Simulation summary

| Crystal | Theory | Remark | Work of separation [J/m2] | Adhesion energy Wad (capped at twice the metal's surface energy) [J/m2] | Contact angle (CA) [degrees] |
|---|---|---|---|---|---|
| Cr(110) coating on CaWO4(112) (scheelite type) | r2SCAN+rVV10 | this method failed a lab check: a work of adhesion's change between two substrates | 1.26 | 1.26 | 127 |